Calculations on Rh-for-Si substitution at one site 0.3 Å below the Si-terminated C49-TiSi₂(021) surface (axes a < c < b) with BEEF-vdW on rescaled rev-vdW-DF2 geometries (remark: the same calculation in rev-vdW-DF2 missed its lab check on pure metals; the real surface would probably be partly covered by its own adatoms) yield an E_f(Rh_Si) with respect to solid Rh and Si of -0.29 eV and a segregation energy ΔE_seg referenced to a like site 5.1 Å beneath the surface (negative values favour this site) of -0.33 eV.

Calculations on a single substitutional Nb impurity in the surface plane of Cu(100) with rev-vdW-DF2 (remark: this method missed its lab check on pure metals) yield an E_f(Nb_Cu) with respect to solid Nb and Cu of 1.81 eV and a segregation energy ΔE_seg referenced to a like site 5.4 Å beneath the surface (negative values favour this site) of 0.71 eV.

Calculations on Ti in place of one Mo atom 0.1 Å below the Mo/Si-terminated tetragonal MoSi2(110) surface with BEEF-vdW on rescaled rev-vdW-DF2 geometries (remark: the same calculation in rev-vdW-DF2 missed its lab check on pure metals) yield an E_f(Ti_Mo) with respect to solid Ti and Mo of -0.40 eV and a segregation energy ΔE_seg referenced to a like site 4.6 Å beneath the surface (negative values favour this site) of -0.76 eV.

With rev-vdW-DF2, we obtain for magnesium incorporated at one Al lattice site 2.9 Å beneath the NiAl(100) surface (Al-terminated) (remark: this method missed its lab check on pure metals; the clean slab may be magnetic) an E_f(Mg_Al) with respect to solid Mg and Al of 0.67 eV.

Calculations on the TiSi(210) slab with one C atom substituted at the Ti site 5.1 Å below its Si/Ti-terminated surface (axes b < c < a, C relaxes off the site) with BEEF-vdW on rescaled rev-vdW-DF2 geometries (remark: the same calculation in rev-vdW-DF2 missed its lab check on pure metals) yield a substitutional incorporation energy (C supplied by gaseous CH₄ minus 2 H₂, displaced Ti going to crystalline Ti) of 5.75 eV.

With r2SCAN+rVV10 on rescaled rev-vdW-DF2 geometries, we obtain for substitutional Sb at the Al site 4.2 Å below the Al/Ru-terminated RuAl(110) surface (remark: the same calculation in rev-vdW-DF2 missed its lab check on pure metals; the slab may have a lower magnetic state) a ΔE_sub (Sb from SbH₃(g) − 3/2 H₂(g), Al to Al(s)) of -0.35 eV.

With BEEF-vdW on rescaled rev-vdW-DF2 geometries, we obtain for Ti substituted for one Ta atom 3.3 Å beneath the N-terminated (10-11) surface of ε-TaN (remark: the same calculation in rev-vdW-DF2 missed its lab check on pure metals) an E_f(Ti_Ta) with respect to solid Ti and Ta of -0.71 eV.

Calculations on substitutional Sb at the Si site 5.1 Å below the Si/Ti-terminated Ti₅Si₃(0001) surface with rev-vdW-DF2 (remark: this method missed its lab check on pure metals) yield a ΔE_sub (Sb from SbH₃(g) − 3/2 H₂(g), Si to Si(s)) of -0.47 eV.

With r2SCAN+rVV10 on rescaled rev-vdW-DF2 geometries, we obtain for substitutional H at the Co site 0.9 Å below the Co/Si-terminated CoSi(100) surface (H sits at the side of the vacancy, whose formation is included) (remark: the same calculation in rev-vdW-DF2 missed its lab check on pure metals; the slab may have a lower magnetic state; the clean slab may be magnetic) a H-for-Co substitution energy vs. ½ H₂(g) and ferromagnetic bulk Co of 0.85 eV.